Simulation summary

1. Pt₂Co₃Re₃ (space group Amm2): DFT (LDA) net magnetic moment μ 0.49 μ_B/atom